DFT results

Formula  System  Theory  Remark  Mean length of the stretching bonds [Å]
α-cristobalite SiO2(101) slab bearing 4.9 single silanols (≡Si-OH) per square nanometer of surface  band of the C-C stretch of CH bonded to two C and Hf (the lower in wavenumber of 2 such; 2 modes per cell) at the reacting site before the step O-Hf(C5H5)2Cl* + H2O → O-Hf(C5H5)2(OH)* + HCl (earlier: HfCp2Cl2 binds at O-H and loses Cl as HCl), A_cell = 1.6 nm²  DFT (PBEsol)  -  1.418
H-passivated Si(100)-2×1 surface made up of H–Si–Si–H dimers  band of the antisymmetric N-C stretch of CH3 bonded to N (2 modes per cell) at the reacting site after the step Si-H* + HfCp(NMe2)3 → Si-Hf(C5H5)(NMe2)2* + HNMe2, A_cell = 1.2 nm²  DFT (PBEsol)  the product may have lower forms  1.443
amorphous InGaZnO4 with 6.9 OH per nm²  band of the O-H stretch of OH bonded to Ga (one mode per cell) at the reacting site after the step O-H* + O-ZnEt* → (O)2Zn* + C2H6 (earlier: ZnEt2 binds at O-H and loses Et as C2H6), 1.2 nm² cell  DFT (PBEsol)  one small patch, and a learned potential made the glass; the product may have lower forms  0.972